DFT results

BaPb2As2O8 in P1; GGA-PBE; hole conductivity effective mass (directional harmonic mean) 1.765 m₀
SrAl2Se4 in Cccm, on the lattice of SrGa2Se4; r²SCAN (remark: doubtful); hole conductivity effective mass (directional harmonic mean) 0.733 m₀
PbHgSe2, sheet, +1.5% biaxial strain in its plane; GGA-PBEsol (remark: doubtful: the gap is so narrow that the bands may be inverted); hole conductivity effective mass (directional harmonic mean) 0.065 m₀
spinel cadmium aluminum sulfide; GGA-PBEsol; hole conductivity effective mass (directional harmonic mean) 0.652 m₀
In4Se3S in R3m; PBE+D3(BJ) (remark: doubtful: the gap is so narrow that the bands may be inverted); hole conductivity effective mass (directional harmonic mean) 0.078 m₀
ZrSSe, nanosheet, biaxially strained in plane by +0.5%; GGA-PBE; hole conductivity effective mass (directional harmonic mean) 0.201 m₀
Sc2In2GaN5 in R3m, +1% strain applied along the [0001] axis; GGA-PBEsol; hole conductivity effective mass (directional harmonic mean) 0.446 m₀; elastic strain energy 1.250 meV/atom; longitudinal stress in uniaxial tension (+) or compression (−) 3.551 GPa
Pb2MgMoO6 in I4/m; GGA-PBE (remark: doubtful); hole conductivity effective mass (directional harmonic mean) 0.752 m₀
NaLiNb2O6 in R3, +2% biaxial strain in the (0001) plane; r²SCAN; hole conductivity effective mass (directional harmonic mean) 2.900 m₀
tungsten(IV) telluride, nanosheet, biaxially strained in plane by +0.75%; SCAN; hole conductivity effective mass (directional harmonic mean) 0.355 m₀; average in-plane stress (tensile positive) 0.816 N/m
Ga2GeSiO7 in Cm; GGA-PBE (remark: doubtful); hole conductivity effective mass (directional harmonic mean) 2.257 m₀
2H-WSSe in P63mc; PBE+D3(BJ); hole conductivity effective mass (directional harmonic mean) 0.712 m₀